{"compound": "Co2FeSi", "space_group": "Fm-3m", "method": "WC", "magnetic moment [μB/atom]": 1.31, "observed": "saturation moment per atom 1.5 μB (L2_1 Heusler)"}
{"compound": "TaSiAs", "space_group": "#129", "system": "neutral tantalum-on-arsenic antisite defect (TaAs), 24 atoms per supercell", "method": "r²SCAN", "mean outward shift of the defect site's first shell of neighbours [Å]": -0.005, "largest shift of a host atom [Å]": 0.092}
{"compound": "HfGe2SiO8", "space_group": "#65", "method": "PBEsol", "shear modulus (Hill average) [GPa]": 133.3, "Young's modulus (Hill average) [GPa]": 336.6, "Poisson's ratio (Hill average)": 0.263}
{"compound": "Zn3STe2", "space_group": "P3m1", "system": "(11-20) surface, 6.2 Å film", "method": "PBEsol", "calculated smallest direct gap [eV]": 1.907}